Q: What does r2SCAN+U give for Mn16MoO48Si15 [P1]?
A: The maximum local moment m_max is 4.24 μ_B, the μ_0M_s is 0.10 T and the lowest energy among non-FM spin configurations, referenced to FM is -19 meV per magnetic atom.